Simulation summary

Compound; Space group; Case; Theory; Remark; Result
methylated amorphous SiO2 (a model of SiOCH), with 2.8 Si-CH3 and 1.4 OH per nm²; -; "reaction [C4H9O3P]H* + Ru(EtCp)2 → [C4H9O3P]Ru(EtCp)* + EtCpH (Ru(EtCp)2 = bis(ethylcyclopentadienyl)ruthenium) at a full inhibitor layer of butylphosphonic acid (bound by BuPO3H2 + OH* → PC4H10O3* + H2O; 0.7 per nm²), 1.45 nm² cell, gas at 10 Pa"; transition-state theory on r²SCAN+rVV10; "not checked against measurements; one patch of a glass that a learned potential made; the slab may have a lower form; with estimated vibrations"; "log₁₀ of the net reaction rate per surface site (s⁻¹) at 150 °C, side reactions ignored -14.7; log₁₀ of the net reaction rate per surface site (s⁻¹) at 250 °C, side reactions ignored -12.1; log₁₀ of the net reaction rate per surface site (s⁻¹) at 350 °C, side reactions ignored -10.3"
N vacancy near the interface of Si₃N₄ deposited on the polar faces of GaN; -; 3.4 Å into the amorphous Si3N4 from interface 1, the Ga face, (0001), of GaN against Si3N4, at a site bonded to 3 Si; HISS; "one site in one model; the same calculation in HSE06 missed its lab check"; defect effective U parameter centered on charge state 0 0.45 eV
InGaZnO₄ with an amorphous structure; -; "Zn atom (bonded to 4 O; 3.50 Å from the defect) at interstitial H (charge -1; as H on metal; nearest metals Zn at 1.7 Å, Zn at 1.7 Å, Ga at 2.2 Å, In at 2.8 Å and In at 3.0 Å)"; r2SCAN; "such values missed their lab check; a learned potential made the glass; usually not the lowest form at this charge"; "⁶⁷Zn C_Q 22.4 MHz; asymmetry parameter of the nuclear quadrupole interaction 0.34"
SiClCH₃(ads) on Ru(0001); -; -; rev-vdW-DF2; this method missed its lab check; formation energy relative to CH₄(g), SiH₄(g), HCl(g) and H₂(g) -2.56 eV
Si₀.₅Ge₀.₅(100)(2×1) with two H per dimer (one on each atom); -; "etch step (*Ge)2Si(OH)2 + H2O(g) + H2O(g) → (*Ge)Si(OH)3 + *GeH + H2O(g) (H2O breaking the Si-Ge back bond, with a second H2O as the proton's relay; once the site has reacted with 1 H2O), at the Si that starts bonded to O at 1.64, O at 1.65, Ge at 2.38 and Ge at 2.39 Å, whose 2.38 Å bond breaks, 1.22 nm² cell"; r²SCAN+rVV10; "this method missed its lab check on barriers; a higher saddle may lie on the way; one random arrangement of the alloy; the saddle covers only part of the step"; "reaction barrier measured from the adsorbed initial state 1.21 eV; TS energy relative to isolated reactants 0.12 eV; backward activation energy E_a,b (adsorbed products as reference) 1.19 eV"
diamond cubic Si; -; substitutional Ce (Ce_Si); DD-RSH-CAM; "not converged with the cell's size; a charge may not be stable; unreliable, as a larger cell changes the relaxation energy greatly; not checked against measurements"; ⟨ħω⟩ (h⁺ capture, initial q = 0) 29 meV
Y-substituted InGaZnO₄ (R3m, 25% of the Zn sublattice, 3.1×10²¹ cm⁻³); -; crystal with Ga and Zn in separate layers, periodic array of neutral dopants, at the undoped r2SCAN lattice, no spin-orbit coupling; LAK on r²SCAN geometries; not checked against measurements; dopant scattering strength for electrons 2.69 eV from the band edge at scattering vector 1.12 Å⁻¹, as rms matrix element times cell volume 30 eV Å³
Nd-doped m-HfO₂ (P21/c), 12.5 cat% Nd, with 3.12% compensating O vacancies; -; stress-free, one quasi-random Hf28Nd4O62 cell; PBEsol; "not checked against measurements; the polar phase is strongly distorted"; energy difference from the polar Pca2_1 phase, E − E(Pca2_1) -24.3 meV per formula unit
gaseous SiCl2(SMe); -; name: dichloro(methanethiolato)silicon; ωB97M-V//ωB97X-D3(BJ); -; "ΔE for cation relaxation from the neutral equilibrium structure -1.20 eV; anion energy change on optimisation from the neutral molecule's geometry -1.00 eV"
O vacancy in the near-interface region of crystalline monoclinic HfO₂(001) on amorphous SiO₂; -; 1.5 Å into the monoclinic HfO2 from interface 1, total charge 0, reaction: the O vacancy + H2 → 2 H on its cations; r2SCAN; "one path at one site in one model; the H2 is bound to the site; the start was held apart, and is no minimum; a doubtful saddle; no saddle lies above both ends; not checked against measurements"; activation energy of the forward reaction 0.00 eV
MoO(CH₃)* → MoO* + CH₃* on Mo(110); -; -; r²SCAN+rVV10//rev-vdW-DF2; this method puts whole depositions too far uphill; surface reaction energy ΔE, each adsorbate in its own cell 0.03 eV
amorphous Si3N4 with 4.3 NH2 and 4.3 NH per nm²; -; "reaction [C2H3O2]* + Hf(MeCp)2Me2 → Me* + [C2H3O2]Hf(MeCp)2Me (Hf(MeCp)2Me2 = dimethylbis(methylcyclopentadienyl)hafnium) at a full inhibitor layer of acetic acid (bound by AcOH + NH2* → C2H3O2* + NH3; 4.3 per nm²), less one molecule per cell,, 1.16 nm² cell"; rev-vdW-DF2//r²SCAN+rVV10; "not checked against measurements; from a constrained structure, not a true saddle; its edge-sharing tetrahedra may be unusually reactive; one patch of a glass that a learned potential made; the slab has a lower form"; E_TS relative to the separated reactants 0.86 eV
h-BN; -; H–H complex (Hᵢ–Hᵢ), at the measured lattice, charge +1, spin 1/2, about Cs symmetry, nucleus: N with 3 B at 1.44 to 1.46 Å, 2.16 Å from the atom with the most spin, mean of 2 alike; HSE06; this charge is never the stable one; "smallest-magnitude principal value of the ¹⁴N hyperfine tensor 2.98 MHz; intermediate-magnitude principal value of the ¹⁴N hyperfine tensor 3.48 MHz; principal ¹⁴N hyperfine coupling constant of largest magnitude 27.6 MHz; core spin-polarisation contribution to the ¹⁴N Fermi contact term -7.94 MHz"
gaseous CoI2; -; name: cobalt diiodide; ωB97M-V//ωB97X-D3(BJ); not checked against measurements; "vertical ionization energy 9.70 eV; AEA 2.92 eV"
W in place of one Al atom 4.2 Å below the Al/Ni-terminated NiAl(110) surface; -; -; r²SCAN+rVV10 on rescaled rev-vdW-DF2 geometries; the same calculation in rev-vdW-DF2 missed its lab check on pure metals; reaction energy ΔE for host + W(s) → W-substituted host + Al(s) 2.59 eV
m-HfO₂; -; F–vacancy complex (F_O–V_O), charge 0, spin 1/2, on the O site with 4 Hf at a mean 2.20 Å and the O site with 3 Hf at a mean 2.08 Å, about C1 symmetry, nucleus: F with 3 Hf at 2.13 to 2.26 Å, part of the defect, 2.21 Å from the atom with the most spin; HSE06; in a test radical the isotropic part was over 25% off the all-electron value; "¹⁹F isotropic hyperfine interaction A_iso 31.5 MHz; anisotropic ¹⁹F hyperfine constant b (A∥ = a + 2b) 21.9 MHz"
substitutional F on the O site in amorphous In-Zn-O (In:Zn = 1:5); -; at an O site originally bonded to Zn at 1.98 Å, In at 2.09 Å, In at 2.10 Å, Fermi level at the conduction band minimum, against ½F2 and ½O2; r2SCAN; "a learned potential made the glass; not checked against measurements; one site in one model; in a larger cell the conduction band may take its electrons; includes a lasting rearrangement of the glass"; defect formation energy, q = -1 -0.39 eV
amorphous oxide with a metal composition of In:Ga:Zn = 3:1:1; -; "In atom (bonded to 5 O and 1 H; to 6 O without the defect; 1.91 Å from the defect) at an O vacancy holding one H (charge +1; as H on metal; the missing O was bonded to 2 In and 1 Ga; nearest metals Ga at 1.6 Å, In at 2.2 Å, In at 2.6 Å, In at 3.2 Å and In at 3.6 Å)"; r2SCAN; "not checked against measurements; a learned potential made the glass; without the cell's charged background, about 0.2 eV higher per unit of positive charge; with the core hole its sign may differ"; "initial-state In 1s core-level shift (CLS) from the mean In binding energy in the defect-free film -0.21 eV; defect-induced initial-state shift in the In 1s binding energy of the same atom 0.34 eV"
bulk CuO; P21/c; etch reaction CuO(s) + 2 HCOOH(g) → Cu(HCOO)2(g) + H2O(g); r²SCAN+rVV10; r2SCAN+rVV10 distorts this crystal's cell; total reaction energy per atom removed 0.80 eV
an isolated pair of neutral Ni and Cs atoms; -; lowest electronic state found, relative to the separate atoms; scalar-relativistic PBE0; not checked against measurements; "E_int at R = 0.3 Å 9300.7 eV; E_int at R = 0.35 Å 6246.6 eV; E_int at R = 0.4 Å 4387.3 eV; E_int at R = 0.45 Å 3104.3 eV; E_int at R = 0.5 Å 2213.5 eV; E_int at R = 0.6 Å 1207.0 eV"
Ni₂Si(012) surface; Pnma, #62; outer planes as cut: Si/Si/Ni/Ni at depths of 0.0/0.1/0.4/0.5 Å, axes: 5.0 × 3.7 × 7.0 Å; rev-vdW-DF2; not checked against measurements; "surface formation energy (at mid-range chemical potentials) 2.16 J/m2; surface formation energy (Si-poor limit) 2.30 J/m2; surface formation energy (Si-rich limit) 2.03 J/m2"
ligand detachment on Al-terminated Al₃Ta(110) (Al(CH₃CH(CH₂)CH₃) → Al + CH₃CH(CH₂)CH₃, all species adsorbed); -; -; r²SCAN+rVV10//rev-vdW-DF2; this method puts whole depositions too far uphill; surface reaction energy ΔE, each adsorbate in its own cell 0.07 eV
H substituting for O in a TiN(001)/monoclinic HfO₂(010)/TiN(001) stack; -; 1.8 Å from the electrode's outer plane at interface 1, at a site bonded to 3 Hf + 1 Ti, 9.4×10¹³ per cm²; HSE06; "one site in one model; not checked against measurements"; formation energy with E_F at the electrode Fermi level, relative to H₂ and O₂ molecules 5.06 eV
α-Al2O3; R-3c; Cr on Al's site, net spin 2 μB at charge +1 and 3 μB at charge 0; HSE06; such values missed their lab check; "ΔE_rel at q = +1, initial geometry q = 0 1.09 eV; Huang-Rhys parameter for charge state +1, from the relaxed geometry of charge state 0 12; effective mode energy in charge state +1, one-dimensional +1/0 configuration coordinate 83 meV; ΔE_rel at q = 0, initial geometry q = +1 1.16 eV; Huang-Rhys parameter for charge state 0, from the relaxed geometry of charge state +1 13; effective mode energy in charge state 0, one-dimensional +1/0 configuration coordinate 84 meV"
dissociative attachment of a free electron to WH₄ (gas phase, products WH₃⁻ and H); -; -; r²SCAN-D4//ωB97X-D3(BJ); not checked against measurements; thermochemical threshold E_th(0 K) 2.10 eV
HCOOH precursor or reactant on an unpassivated β-Mo₂N(001) surface; -; coverage 0.69 per nm², intact; vdW-DF2; the surface is metastable, as it has a lower form; shortest interfacial C-Mo bond, adsorbate C to substrate Mo 2.31 Å
Ru on Zr's site in amorphous Ni50Zr50; -; mean over sites; PBEsol on r²SCAN geometries; "not checked against measurements; a learned potential made the glass; only 1 site gave a value; sites were chosen for an easy hop of the host's atom"; "dopant–vacancy pair binding energy, adjacent Zr vacancy, positive if attractive -0.20 eV; vacancy-mediated migration barrier into an adjacent Zr vacancy 0.91 eV"
dissociation of adsorbed Al(CH₃)Br₂ into adsorbed AlBr₂ and CH₃ on the Al-terminated Al₃Ti(110) surface; -; -; r²SCAN+rVV10//rev-vdW-DF2; this method puts whole depositions too far uphill; surface reaction energy ΔE, each adsorbate in its own cell 0.36 eV
Nb(CH₃)₃Cl₂ + AlH₃ → NbH(CH₃)₂Cl₂ + AlH₂(CH₃) (gas-phase ligand exchange); -; -; PBE0-D3(BJ)//ωB97X-D3(BJ); not checked against measurements; heat of reaction ΔH at 298 K -13.6 kJ mol⁻¹
gaseous Al(iPr)3; -; name: triisopropylaluminium; PBE0-D3(BJ)//ωB97X-D3(BJ); not checked against measurements; "AEA 0.30 eV; vertical photodetachment energy of the anion 0.96 eV"
missing O atom near the interface of amorphous HfO₂ with amorphous In₂O₃; -; 0.5 Å into the amorphous In2O3 from interface 2, at a site bonded to 1 Hf + 2 In; r2SCAN; "one site in one model; one charge is only metastable; a nearby site is lower; a lower state of another sort isn't counted; not converged with the cell's size; a lower structure may be missing; the same calculation in HSE06 missed its lab check"; Fermi level above the amorphous In₂O₃ VBM at which charge states +2 and +1 have equal formation energy 2.50 eV
clean TiN(100); -; "reaction [CHO2]* + Ru(tmm)(CO)3 → [CHO2]Ru(tmm)(CO)2* + CO (Ru(tmm)(CO)3 = tricarbonyl(trimethylenemethane)ruthenium) at a full inhibitor layer of HCOOH (bound by HCOOH → CHO2* + ½ H2; 5.6 per nm²), less one molecule per cell,, 1.78 nm² cell, gas at 10 Pa"; transition-state theory on r²SCAN+rVV10; "not checked against measurements; with estimated vibrations"; "log₁₀ of the net reaction rate per surface site (s⁻¹) at 150 °C, side reactions ignored -13.6; log₁₀ of the net reaction rate per surface site (s⁻¹) at 250 °C, side reactions ignored -11.4; log₁₀ of the net reaction rate per surface site (s⁻¹) at 350 °C, side reactions ignored -9.9"